Simulation summary

According to r²SCAN, zincblende ZnO with 8.33% of the anion sites occupied by Se (Zn₄₈O₄₄Se₄ supercell, zero stress) (remark: not checked against measurements) has an a of 4.637 Å.

At the DFT-LDA level, perovskite-type PbTiO₃ in which zirconium replaces 4 of the titanium atoms in 8 formula units (disorder modeled by one SQS, zero external stress, Cc space group, a ≤ b ≤ c in pseudocubic notation) (remark: not checked against measurements) shows a lattice constant a of 3.982 Å, a b-axis length of 4.031 Å, a cell length c of 4.031 Å, a formula-unit volume of 64.70 Å³, an avg. ∠M–X–M (X = anion linking MX₆ octahedra) of 162.3 deg and a maximum absolute deviation of the lattice angles α, β, γ from 90° of 0.3 deg.

According to r²SCAN, layered hexagonal (held flat) AlN with P on 8.33% of the anion sites (Al₄₈P₄N₄₄ supercell, zero stress) (remark: not checked against measurements) has an a of 3.337 Å and a c-axis length of 4.355 Å.

At the r²SCAN level, layered hexagonal AlN alloyed with Ca and Si (16.7% and 16.7% of the cation sublattice, respectively), flat layers imposed (epitaxial constraint: wurtzite-phase (0001), biaxial strain -1%, single quasirandom configuration, Al₃₂Ca₈Si₈N₄₈) (remark: not checked against measurements) shows an a of 3.154 Å and a c-axis length of 5.140 Å.

At the DFT-LDA level, BaZrO₃ in the perovskite structure with 1 Nb and 1 N substituting for Zr and O, respectively, per 8 f.u. (lowest-energy configuration found, zero stress, space group P4, pseudocubic axes with a ≤ b ≤ c) (remark: not checked against measurements) shows a lattice constant a of 4.123 Å, a b-axis length of 4.123 Å, a cell length c of 4.167 Å, a formula-unit volume of 70.84 Å³ and an avg. ∠M–X–M (X = anion linking MX₆ octahedra) of 172.2 deg.

At the DFT-LDA level, layered hexagonal AlN alloyed with Ca and Ti (16.7% and 16.7% of the cation sublattice, respectively), flat layers imposed (epitaxial constraint: wurtzite-phase (0001), biaxial strain 0%, single quasirandom configuration, Al₃₂Ca₈Ti₈N₄₈) (remark: not checked against measurements) shows an a of 3.229 Å and a c-axis length of 4.459 Å.

According to GGA-PBEsol, rock salt Al0.75Sc0.25N with Hf on 2.08% of the cation sites and C on 2.08% of the anion sites (stress-free, one quasi-random Al35Sc12HfCN47 cell) (remark: not checked against measurements) has an a of 4.189 Å.

At the DFT-LDA level, rock salt GaN with Zn on 8.33% of the cation sites and Ge on 8.33% of the cation sites (stress-free, one quasi-random Ga40Zn4Ge4N48 cell) (remark: not checked against measurements) shows an a of 4.187 Å.

At the r2SCAN+rVV10 level, AlN in the NaCl (B1) structure containing 12.5% beryllium and 12.5% tin on the metal sites (fully relaxed Al₃₆Be₆Sn₆N₄₈ supercell, one special quasi-random structure) (remark: not checked against measurements) shows an a of 4.115 Å.

At the r2SCAN+rVV10 level, BaTiO₃ in the perovskite structure with 6 Sr and 6 Hf substituting for Ba and Ti, respectively, per 8 f.u. (disorder modeled by one SQS, zero external stress, Cc space group, a ≤ b ≤ c in pseudocubic notation) (remark: not checked against measurements) shows a lattice constant a of 4.056 Å, a b-axis length of 4.056 Å, a cell length c of 4.066 Å, a formula-unit volume of 66.89 Å³ and a maximum absolute deviation of the lattice angles α, β, γ from 90° of 0.1 deg.

According to r²SCAN, layered hexagonal AlN alloyed with Be and Si (8.33% and 8.33% of the cation sublattice, respectively), flat layers imposed (fully relaxed Al₄₀Be₄Si₄N₄₈ supercell, one special quasi-random structure) (remark: not checked against measurements) has an a of 3.240 Å and a c-axis length of 4.170 Å.

According to r²SCAN, polar orthorhombic (Pca21) ZrO₂ with C on 1.56% of the anion sites and compensating vacancies on 1.56% of the O sites (Zr₃₂CO₆₂ supercell, zero stress) (remark: not checked against measurements) has an a of 5.264 Å, a b-axis lattice constant of 5.093 Å and a c-axis length of 5.118 Å.

At the DFT-LDA level, Ti-substituted Pca2₁ Hf₀.₅Zr₀.₅O₂, 12.5% of cation sites ((001) film, -2% epitaxial strain, one Hf₁₄Zr₁₄Ti₄O₆₄ SQS supercell) (remark: not checked against measurements) shows an a of 5.068 Å, a b-axis lattice constant of 4.854 Å and a c-axis length of 5.053 Å.

According to GGA-PBEsol, rock salt AlN with Mg on 37.5% of the cation sites and W on 12.5% of the cation sites (stress-free, one quasi-random Al24Mg18W6N48 cell) (remark: not checked against measurements) has an a of 4.201 Å.

According to GGA-PBEsol, (Ga, Ta) co-doped BaZrO₃ perovskite (1 Ga and 1 Ta on Zr sites per 8 f.u.) (lowest-energy configuration found, zero stress, space group P4/m, pseudocubic axes with a ≤ b ≤ c) (remark: not checked against measurements) has a lattice constant a of 4.137 Å, a b-axis length of 4.137 Å, a cell length c of 4.150 Å, a formula-unit volume of 71.03 Å³ and an avg. ∠M–X–M (X = anion linking MX₆ octahedra) of 175.3 deg.

At the GGA-PBEsol level, Re (space group No. 194) (remark: in r2SCAN the structure is unstable, or nearly so, even before it's strained) shows a lattice constant a of 2.756 Å and a unit cell dimension c of 4.453 Å.

At the r2SCAN+rVV10 level, (Bi, Li) co-doped BaTiO₃ perovskite (1 Bi and 1 Li on Ba sites per 8 f.u.) (lowest-energy configuration found, zero stress, space group P4mm, pseudocubic axes with a ≤ b ≤ c) (remark: not checked against measurements) shows a lattice constant a of 3.934 Å, a b-axis length of 3.934 Å, a cell length c of 4.124 Å, a formula-unit volume of 63.82 Å³ and an avg. ∠M–X–M (X = anion linking MX₆ octahedra) of 170.4 deg.

At the DFT-LDA level, Ca-Nb co-doped wurtzite GaN with 25% Ca and 12.5% Nb on the cation sites (fully relaxed Ga₃₀Ca₁₂Nb₆N₄₈ supercell, one special quasi-random structure) (remark: not checked against measurements) shows an a of 3.327 Å and a c-axis length of 5.332 Å.

According to DFT-LDA, sphalerite-structure ZnO:Mn (25 at.% of cations) (fully relaxed Zn₃₆Mn₁₂O₄₈ supercell, one special quasi-random structure) (remark: not checked against measurements; an electronic state is unsure) has an a of 4.525 Å.

According to r²SCAN, GaN in the NaCl (B1) structure containing 8.33% lithium and 16.7% hafnium on the metal sites (fully relaxed Ga₃₆Hf₈Li₄N₄₈ supercell, one special quasi-random structure) (remark: not checked against measurements) has an a of 4.310 Å.

At the r2SCAN+rVV10 level, layered hexagonal (held flat) GaN with Mg on 16.7% of the cation sites and Zr on 16.7% of the cation sites (clamped to the wurtzite phase's (0001) plane at +2% biaxial strain, one quasi-random Ga32Mg8Zr8N48 cell) (remark: not checked against measurements) shows an a of 3.352 Å and a c-axis length of 4.748 Å.

According to DFT-LDA, polar orthorhombic (Pca21) HfO2 with Mg on 3.12% of the cation sites and W on 3.12% of the cation sites (stress-free, one quasi-random Hf30MgWO64 cell) (remark: not checked against measurements) has an a of 5.176 Å, a b-axis lattice constant of 4.969 Å and a c-axis length of 4.993 Å.

According to GGA-PBEsol, AlN with 6.25% cation-site Si doping compensated by 2.08% cation-site vacancies in the layered-hexagonal (h-BN-type) phase, layers held planar (epitaxial constraint: wurtzite-phase (0001), biaxial strain -1%, single quasirandom configuration, Al₄₄Si₃N₄₈) (remark: not checked against measurements) has an a of 3.073 Å and a c-axis length of 4.485 Å.

According to GGA-PBEsol, hafnium- and carbon-doped cubic rocksalt Al₀.₇₅Sc₀.₂₅N (4.17% of cation sites and 4.17% of anion sites, respectively) (fully relaxed Al₃₄Sc₁₂Hf₂C₂N₄₆ supercell, one special quasi-random structure) (remark: not checked against measurements) has an a of 4.207 Å.

According to GGA-PBEsol, zb-ZnO:Na,In with Na on 8.33% and In on 8.33% of cation sites (fully relaxed Zn₄₀Na₄In₄O₄₈ supercell, one special quasi-random structure) (remark: not checked against measurements) has an a of 4.618 Å.

According to DFT-LDA, perovskite-phase CaTiO₃ with 2 bismuth substituted for calcium and 1 calcium vacancy for every 8 formula units (lowest-energy ordering sampled, stress-free Pm structure, pseudocubic axes labeled so that a ≤ b ≤ c) (remark: not checked against measurements) has a lattice constant a of 3.779 Å, a b-axis length of 3.785 Å, a cell length c of 3.792 Å and a formula-unit volume of 54.23 Å³.

According to r2SCAN+rVV10, zb-Al₀.₆₇Sc₀.₃₃N:Mg,Hf with Mg on 4.17% and Hf on 4.17% of cation sites (fully relaxed Al₂₈Sc₁₆Hf₂Mg₂N₄₈ supercell, one special quasi-random structure) (remark: not checked against measurements) has an a of 4.568 Å.

According to GGA-PBEsol, zb-GaN:Mg,Ge with Mg on 12.5% and Ge on 12.5% of cation sites (fully relaxed Ga₃₆Mg₆Ge₆N₄₈ supercell, one special quasi-random structure) (remark: not checked against measurements) has an a of 4.514 Å.

According to r²SCAN, zb-AlN:Ga,Lu with Ga on 4.17% and Lu on 4.17% of cation sites (fully relaxed Al₄₄Ga₂Lu₂N₄₈ supercell, one special quasi-random structure) (remark: not checked against measurements) has an a of 4.407 Å.

According to r2SCAN+rVV10, layered hexagonal (held flat) GaN with Ca on 16.7% of the cation sites and Hf on 16.7% of the cation sites (clamped to the wurtzite phase's (0001) plane at -2% biaxial strain, one quasi-random Ga32Ca8Hf8N48 cell) (remark: not checked against measurements) has an a of 3.281 Å and a c-axis length of 5.396 Å.

According to GGA-PBEsol, rock salt AlN with As on 8.33% of the anion sites (Al₄₈N₄₄As₄ supercell, zero stress) (remark: not checked against measurements) has an a of 4.215 Å.

At the DFT-LDA level, layered hexagonal ZnS doped with 8.33 cat% Ca, held flat (fully relaxed Zn₄₄Ca₄S₄₈ supercell, one special quasi-random structure) (remark: not checked against measurements) shows an a of 3.964 Å and a c-axis length of 5.594 Å.